Q: What does r2SCAN give for Co3Pd5 (P4/mmm, #123) (+1.5% biaxial strain in the (001) plane)?
A: The total magnetic moment per atom is 1.0 μB per atom.

Task: estimate the r2SCAN result for CrMnF6 (R-3, #148).
Answer: total magnetic moment per atom 0.1 μB per atom

Q: What does HSE06 give for MnFe2CoNi (Fmm2, #42)?
A: The total magnetic moment per atom is 2.4 μB per atom.

Q: What does PBEsol+SOC give for Mn2CuPb (F-43m, #216)?
A: The total magnetic moment per atom is 0.1 μB per atom.

Q: What does HSE06 give for CuAs2O6 (P-1, #2)?
A: The total magnetic moment per atom is 0.1 μB per atom.

Task: estimate the HSE06 result for AgKMnTe2 (I-4m2, #119).
Answer: total magnetic moment per atom 0.0 μB per atom

Task: estimate the PBEsol result for U2PdC2 (I4/mmm, #139).
Answer: total magnetic moment per atom 0.5 μB per atom

Q: What does MS0 give for UMn2Sn2 (I4/mmm) (remark: not the ground state)?
A: The total magnetic moment per atom is 1.8 μB per atom.

Task: estimate the PBEsol result for NbCo3Zn2 (P4/mmm, #123).
Answer: total magnetic moment per atom 0.0 μB per atom

Q: What does vdW-DF give for RuCoCu2Al2 (Fmm2, #42)?
A: The total magnetic moment per atom is 0.3 μB per atom.

Q: What does HSE06 give for MnFe3Co3Pt (P4mm) (remark: not the ground state; doubtful: it relaxed to a cell whose proportions differ from the given one's by over 8%)?
A: The total magnetic moment per atom is 2.5 μB per atom.

Task: estimate the r2SCAN result for FeNi4Zn3 (P4/mmm, #123).
Answer: total magnetic moment per atom 0.5 μB per atom

Q: What does PBEsol+U give for NiSeO4 (Cmcm, #63) (remark: not the ground state)?
A: The total magnetic moment per atom is 0.3 μB per atom.

Task: estimate the mBJ result for MgVO3 (Cmcm, #63) (+2.4% biaxial strain in the (100) plane).
Answer: total magnetic moment per atom 0.2 μB per atom

Task: estimate the PBEsol result for NiTi (P31m, #157).
Answer: total magnetic moment per atom 0.0 μB per atom

Task: estimate the r2SCAN result for BaFeCoP2O8 (R3).
Answer: total magnetic moment per atom 0.5 μB per atom